compound & space group & functional & stiffness matrix element C44 [GPa] & Poisson's ratio (Hill) & polycrystalline longitudinal elastic wave velocity vl [km/s] & shear sound speed (polycrystalline) [km/s] & ΘD (elastic) [K] \\
\hline
MgPbS2 & P4/mmm & PET-MAD-S 1.6 (machine-learned potential) & 25.10 & 0.276 & 4.537 & 2.523 & 294.5 \\